Within DFT-PBEsol, LaFeO3 (R-3c) (at 3 GPa) is found to have a magnetization M of 0.6 Bohr magnetons per atom. As measured, LaFeO3 (orthorhombic perovskite, Pnma) at ambient pressure has a saturation moment per atom of 0.0088 μB (single crystal, in a saturating field, weak ferromagnetic moment of canted antiferromagnet).

Within DFT-PBEsol, AsBiFe₂K (I4mm, No. 107) is found to have a magnetization M of 0.7 Bohr magnetons per atom.

AgAl₂Co (P4/mmm, No. 123) was studied in DFT (LDA), where its magnetization M equals 0.1 Bohr magnetons per atom.

NaMnP (P4/nmm) was studied in DFT-PBEsol, where its magnetization M equals 0.4 Bohr magnetons per atom.

Within DFT-PBEsol, FeMn3Zn4 (P4/mmm) (+3% biaxial strain in the (001) plane, other dimensions held) is found to have a magnetization M of 1.4 Bohr magnetons per atom.

CrVO4-type PVO4 (Cmcm) (spins alternating (001) planes) was studied in DFT (r2SCAN), where its magnetization M equals 0.0 Bohr magnetons per atom.

Within PBE+U, Cs₆O₇V₂ (P2₁/c, No. 14) is found to have a magnetization M of 0.0 Bohr magnetons per atom.

CoFeNi₂ (R3̄m, No. 166) was studied in AM05, where its magnetization M equals 1.3 Bohr magnetons per atom.

O₈TiVW₂ (Immm, No. 71) (+1.2% biaxial strain in the (001) plane) was studied in DFT (r2SCAN) (remark: not the ground state), where its magnetization M equals 0.2 Bohr magnetons per atom.

hexagonal praseodymium sesquioxide (-1% biaxial strain in the (10-10) plane) was studied in DFT-PBE, where its magnetization M equals 0.8 Bohr magnetons per atom.

An isolated sheet of CrGeTe₃ (+3.2% biaxial strain in its plane) was studied in DFT-PBEsol, where its magnetization M equals 0.6 Bohr magnetons per atom.

manganese(II) telluride (Fm3̄m, No. 225) (at 3 GPa) was studied in DFT-PBE, where its magnetization M equals 2.2 Bohr magnetons per atom.